Calculated properties

Crystal  Space group  Case  Functional  Remark  Result
Na2ZrCl6 (sodium hexachlorozirconate)  I4/m, tetragonal  -  DFT-r2SCAN  -  max. Γ phonon freq. (computed cell) 336.5 cm^-1
Sn3GeO8  R-3  -  DFT (LDA)  -  max. Γ phonon freq. (computed cell) 675.9 cm^-1; SnO2–GeO2 mixing energy (Pa-3 endmembers as reference) 4.935 meV atom⁻¹
MgCd2Se3  Cc  -  DFT-PBEsol  -  max. Γ phonon freq. (computed cell) 282.7 cm^-1; CdSe–MgSe mixing energy (F-43m endmembers as reference) 1.812 meV atom⁻¹
Cu3AlGa2S6  C2/m  -  DFT (LDA)  -  max. Γ phonon freq. (computed cell) 461.1 cm^-1
Ca4Ag3AuP4  Imm2  -  DFT-r2SCAN  -  max. Γ phonon freq. (computed cell) 315.6 cm^-1; CaAuP–CaAgP mixing energy (P63/mmc endmembers as reference) 2.988 meV atom⁻¹
CuCrO2  Cmcm  at 3 GPa  MACE-MPA-0+D3(BJ) (machine-learned potential)  doubtful: it relaxed to a cell whose proportions differ from the given one's by over 8%  max. Γ phonon freq. (computed cell) 667.3 cm^-1
Sr4AgLi3As4  I-42m, tetragonal  -  DFT (LDA)  -  max. Γ phonon freq. (computed cell) 401.4 cm^-1; LiSrAs–AgSrAs mixing energy (P4/nmm endmembers as reference) -6.199 meV atom⁻¹
MgNaBN2  I-4m2, tetragonal  -  BLYP  -  max. Γ phonon freq. (computed cell) 1665 cm^-1